Calculated properties

At the r2SCAN+D3(BJ)-ATM level, Ge3 Hf1 N8 Si2 [C2/m] shows an energy of mixing from Si3Ge3N8 and Hf3Ge3N8 in the R-3m structure of 117.0 meV/atom.